Simulation summary

Compound	Symmetry	Case	Functional	Remark	Result
Cu₅NiPt₄	-	(100)-cut slab, about 13 Å thick (on the ordered crystal's own axes), with Ru for the outermost Cu	GGA-PBEsol	-	magnetic moment 0.19 μB per atom
Ag₄RhSc₅	P4/mmm, #123	hafnium substituting for scandium (next to 8 Ag), 1 in 20	r²SCAN+D3(BJ)	-	density of states within about 0.4 eV of the Fermi level 0.783 states/eV per atom
Bi₂KSbO₆	R3, #146	neutral potassium vacancy defect, 40-atom cell	DD-r²SCANH	-	computed widest gap near the Fermi level 2.527 eV; computed gap between filled and empty levels 1.735 eV; net spin moment of the cell 1 μB; largest spin moment on one atom 0.182 μB
Zr2BrCl5	Amm2	Se substituting for Cl (site 1 of 3), 1 in 20	HSE06+D3(BJ)	doubtful: a missing or small moment may come from starting with too little spin, or none	computed gap between filled and empty levels 0.000 eV